Computed values

CoPt2Cu (space group P2/m) by EAM (force field) → shear modulus (Hill average) 59.05 GPa, Young's modulus (Hill average) 162.1 GPa, Poisson's ratio (Hill average) 0.373, longitudinal speed of sound in a polycrystal 4.197 km/s, transverse speed of sound in a polycrystal 1.889 km/s, elastic Debye temperature 270.7 K
NbWAl10 (space group P312) by MACE-MPA-0 (machine-learned potential) → shear modulus (Hill average) 79.32 GPa, Young's modulus (Hill average) 200.8 GPa, elastic constant C11 237.7 GPa, elastic constant C12 92.21 GPa, elastic constant C13 85.54 GPa, elastic constant C33 286.4 GPa
zincblende Si₀.₅Ge₀.₅ (space group F4̄3m, cubic) by DFT-LDA → shear modulus (Hill average) 58.66 GPa, Young's modulus (Hill average) 142.4 GPa, elastic constant C11 140.8 GPa, elastic constant C12 53.77 GPa, elastic constant C44 71.65 GPa
MnFe₂Ni (space group P3m1, trigonal) by SevenNet-0 (machine-learned potential) → shear modulus (Hill average) 114.5 GPa, Young's modulus (Hill average) 296.6 GPa, elastic constant C11 419.9 GPa, elastic constant C12 225.0 GPa, elastic constant C13 94.21 GPa, elastic constant C33 509.9 GPa
ordered InSe₀.₅S₀.₅ (space group Pnma, orthorhombic) by PET-OMat-S+D3(BJ) (machine-learned potential) → shear modulus (Hill average) 15.89 GPa, Young's modulus (Hill average) 40.24 GPa, highest zone-centre vibration of the computed cell 280.1 cm⁻¹, energy relative to the Pm order 0.498 meV/atom, Poisson's ratio (Hill average) 0.266
WCo₃GeSi₃ (space group R3, rhombohedral) by MACE-MPA-0 (machine-learned potential) → shear modulus (Hill average) 89.48 GPa, Young's modulus (Hill average) 233.9 GPa, elastic constant C11 307.7 GPa, elastic constant C12 139.8 GPa, elastic constant C13 141.8 GPa, elastic constant C33 362.9 GPa
ordered Cd₀.₅Zn₀.₅Te (space group P4̄m2, tetragonal) by DFT (PBEsol) → shear modulus (Hill average) 18.52 GPa, Young's modulus (Hill average) 49.01 GPa, elastic constant C11 74.93 GPa, elastic constant C12 24.41 GPa, elastic constant C13 38.63 GPa
FeGa₂Te₄ (space group P4̄2m, tetragonal) by SevenNet-0 (machine-learned potential) (remark: not the ground state) → shear modulus (Hill average) 10.72 GPa, Young's modulus (Hill average) 28.17 GPa, elastic constant C11 35.51 GPa, elastic constant C12 18.79 GPa, elastic constant C13 20.34 GPa, elastic constant C33 36.94 GPa
cubic strontium stannate by DFT (PBE) → shear modulus (Hill average) 87.69 GPa, Young's modulus (Hill average) 218.1 GPa, elastic constant C11 275.1 GPa, elastic constant C12 75.04 GPa, elastic constant C44 80.31 GPa
fluorite-type CoSi2 (space group Fm-3m) by MACE-MPA-0 (machine-learned potential) → shear modulus (Hill average) 72.92 GPa, Young's modulus (Hill average) 194.4 GPa, elastic constant C11 240.9 GPa, elastic constant C12 169.9 GPa, elastic constant C44 117.6 GPa; vs measured: Young's modulus 160 GPa, C11 225 GPa (single crystal, 298 K, ultrasonic), C12 138 GPa (single crystal, 298 K, ultrasonic), C44 84 GPa (single crystal, 298 K, ultrasonic)
Ba2Hf2P3Cl3 (space group P-6m2) by PET-OMAD-S (machine-learned potential) → shear modulus (Hill average) 5.02 GPa, Young's modulus (Hill average) 14.32 GPa, elastic constant C11 40.37 GPa, elastic constant C12 33.04 GPa, elastic constant C13 18.89 GPa, elastic constant C33 69.66 GPa
CoAgCu2Al6 (space group P3m1) by SevenNet-l3i5 (machine-learned potential) → shear modulus (Hill average) 34.07 GPa, Young's modulus (Hill average) 92.33 GPa, elastic constant C11 163.9 GPa, elastic constant C12 95.47 GPa, elastic constant C13 75.42 GPa, elastic constant C33 141.3 GPa
Ga2AlSb2As (space group P3m1) by DFT (PBE) → shear modulus (Hill average) 30.53 GPa, Young's modulus (Hill average) 76.17 GPa, elastic constant C11 94.56 GPa, elastic constant C12 32.25 GPa, elastic constant C13 23.52 GPa, elastic constant C33 105.0 GPa
cubic barium titanium oxide (space group Pm3̄m, cubic) by PET-OMat-S (machine-learned potential) → shear modulus (Hill average) 104.0 GPa, Young's modulus (Hill average) 256.4 GPa, elastic constant C11 275.2 GPa, elastic constant C12 102.4 GPa, elastic constant C44 117.7 GPa, Poisson's ratio (Hill average) 0.233; vs measured: Young's modulus 120 GPa (cubic, ceramic, above Tc), C11 214 GPa (cubic), C12 140 GPa (cubic), C44 108 GPa (cubic, single crystal, paraelectric phase); BaTiO3 (P4mm): Poisson's ratio 0.3 (ceramic, approximate value); BaTiO3 (tetragonal, P4mm): shear modulus 67 GPa (polycrystal, 293 K)
Pt₂Pd₂GeSi (space group Pmmm, orthorhombic) by SevenNet-l3i5 (machine-learned potential) → shear modulus (Hill average) 28.16 GPa, Young's modulus (Hill average) 79.91 GPa, Poisson's ratio (Hill average) 0.419, longitudinal speed of sound in a polycrystal 4.118 km/s, transverse speed of sound in a polycrystal 1.539 km/s, elastic Debye temperature 204.7 K
ordered ZnSe₀.₅Te₀.₅ (space group P3m1, trigonal) by SevenNet-0 (machine-learned potential) → shear modulus (Hill average) 14.30 GPa, Young's modulus (Hill average) 38.87 GPa, elastic constant C11 65.98 GPa, elastic constant C12 38.67 GPa, elastic constant C13 30.31 GPa, elastic constant C33 83.29 GPa